Computed values

Calculations on a 2D sheet of Cu₂CrS₄ (space group No. 111) (1L) with HSE06+BSE yield a binding energy Eb of the lowest-energy direct exciton of 1.010 eV and an optical gap (lowest bright exciton) of 1.134 eV. With HSE06+BSE, we obtain for a 2D sheet of AsP (space group No. 11) (1L) a binding energy Eb of the lowest-energy direct exciton of 0.702 eV and an optical gap (lowest bright exciton) of 1.674 eV. Calculations on an Ag₃AuS₂(010) slab (space group No. 72) (6.3-Å-thick slab) with HSE06+BSE yield a binding energy Eb of the lowest-energy direct exciton of 0.906 eV and an optical gap (lowest bright exciton) of 2.152 eV. Calculations on Cs₆TeSO₈F₂ (space group No. 216) with G0W0+BSE yield a binding energy Eb of the lowest-energy direct exciton of 1.828 eV and an index of refraction n at a wavelength of 589 nm accounting for electron-hole attraction of 1.534. Calculations on Ca₆SbP₅ (space group No. 157) with HSE06+BSE yield a binding energy Eb of the lowest-energy direct exciton of 0.259 eV. With HSE06+BSE, we obtain for a 2D sheet of Mg₂SeI₂ (space group No. 166) (1L) a binding energy Eb of the lowest-energy direct exciton of 0.665 eV and an optical gap (lowest bright exciton) of 3.285 eV. With HSE06+BSE, we obtain for a 2D sheet of In₂PbF₄ (space group No. 139) (1L) a binding energy Eb of the lowest-energy direct exciton of 1.197 eV and an optical gap (lowest bright exciton) of 2.413 eV. Calculations on SrH₂F₄ (space group No. 70) with HSE06+BSE yield a binding energy Eb of the lowest-energy direct exciton of 1.798 eV, an optical gap (lowest bright exciton) of 7.992 eV, an energy at which optical absorption first reaches 10 per micrometre of 8.124 eV, a reflectivity at 589 nm of 3.213 %, a 589 nm refractive index of 1.437 and a 193 nm refractive index of 1.586. Calculations on LaAlSiO5 (space group C2/c) with HSE06+BSE (remark: doubtful) yield a binding energy Eb of the lowest-energy direct exciton of 1.550 eV, an optical gap (lowest bright exciton) of 5.625 eV and an index of refraction n at a wavelength of 589 nm accounting for electron-hole attraction of 1.893. Calculations on a 2D sheet of LiScI₄ (space group No. 12) (1L) with HSE06+BSE yield a binding energy Eb of the lowest-energy direct exciton of 1.292 eV and an optical gap (lowest bright exciton) of 2.040 eV. Calculations on a 2D sheet of hexagonal BN (2-layer-thick film) with HSE06+BSE yield a binding energy Eb of the lowest-energy direct exciton of 1.599 eV and an optical gap (lowest bright exciton) of 4.429 eV. Calculations on a CsAuSe₃(001) slab (space group No. 15) (3.5-Å-thick slab) with HSE06+BSE yield a binding energy Eb of the lowest-energy direct exciton of 2.298 eV and an optical gap (lowest bright exciton) of 1.056 eV. With HSE06+BSE, we obtain for a NaBeP(100) slab (space group No. 129) (5.6-Å-thick slab) a binding energy Eb of the lowest-energy direct exciton of 0.867 eV. With HSE06+BSE, we obtain for ilmenite CdTiO3 (space group R-3) a binding energy Eb of the lowest-energy direct exciton of 0.425 eV, an optical gap (lowest bright exciton) of 4.276 eV, a reflectivity at 589 nm of 17.06 % and a 589 nm refractive index of 2.408. With HSE06+BSE, we obtain for a 2D sheet of PbClI (space group No. 156) (1L) a binding energy Eb of the lowest-energy direct exciton of 1.047 eV and an optical gap (lowest bright exciton) of 2.884 eV. With HSE06+BSE, we obtain for a 2D sheet of HfZrSnS₆ (space group No. 146) (1L) a binding energy Eb of the lowest-energy direct exciton of 0.765 eV and an optical gap (lowest bright exciton) of 1.656 eV. Calculations on AlGaNb2O8 (space group P-1) with HSE06+BSE yield a binding energy Eb of the lowest-energy direct exciton of 0.582 eV and an index of refraction n at a wavelength of 589 nm accounting for electron-hole attraction of 2.325. With HSE06+BSE, we obtain for a PbTe₂(001) slab (space group No. 58) (4.7-Å-thick slab) a binding energy Eb of the lowest-energy direct exciton of 0.557 eV and an optical gap (lowest bright exciton) of 1.058 eV. With HSE06+BSE, we obtain for a BaMgBiH(100) slab (space group No. 129) (4.7-Å-thick slab) a binding energy Eb of the lowest-energy direct exciton of 0.691 eV and an optical gap (lowest bright exciton) of 0.921 eV. With HSE06+BSE, we obtain for BiNbO₄ (space group No. 88) a binding energy Eb of the lowest-energy direct exciton of 0.329 eV, an optical gap (lowest bright exciton) of 4.030 eV and an index of refraction n at a wavelength of 589 nm accounting for electron-hole attraction of 2.608. Experiment gives H4NBr (solid, Pm-3m) a refractive index of 1.712 (at 589 nm, cubic). With HSE06+BSE, we obtain for γ-H₄NBr (space group No. 129) a binding energy Eb of the lowest-energy direct exciton of 0.573 eV, an optical gap (lowest bright exciton) of 5.103 eV and an index of refraction n at a wavelength of 589 nm accounting for electron-hole attraction of 1.863. Experimentally, SnO2 (P42/mnm) has a refractive index of 1.997 (at 589 nm). Experimentally, SnO2 (rutile, P42/mnm) has an exciton binding energy of 0.033 eV (single crystal, 1.3 K, Rydberg of series n = 2 to 5, exciton absorption series). Calculations on SnO2 (space group P6222) with HSE06+BSE yield a binding energy Eb of the lowest-energy direct exciton of 0.984 eV, an optical gap (lowest bright exciton) of 2.915 eV and an index of refraction n at a wavelength of 589 nm accounting for electron-hole attraction of 1.892. Calculations on the (001) surface of CsBH4 (space group F-43m) (3.6 Å film) with HSE06+BSE yield a binding energy Eb of the lowest-energy direct exciton of 2.490 eV and an optical gap (lowest bright exciton) of 3.779 eV. With HSE06+BSE, we obtain for BaO₂ (space group No. 62) a binding energy Eb of the lowest-energy direct exciton of 1.930 eV. With HSE06+BSE, we obtain for MoO₃ (space group No. 9) a binding energy Eb of the lowest-energy direct exciton of 0.570 eV. With HSE06+BSE, we obtain for a sheet of AuPS2 (space group Pm) (1 layer) a binding energy Eb of the lowest-energy direct exciton of 1.101 eV. With HSE06+BSE, we obtain for Sr₂GeF₈ (space group No. 12) a binding energy Eb of the lowest-energy direct exciton of 1.926 eV, an optical gap (lowest bright exciton) of 6.202 eV and an index of refraction n at a wavelength of 589 nm accounting for electron-hole attraction of 1.494. With HSE06+BSE, we obtain for a sheet of ZrTiSnS6 (space group R3) (1 layer) a binding energy Eb of the lowest-energy direct exciton of 0.580 eV and an optical gap (lowest bright exciton) of 1.185 eV.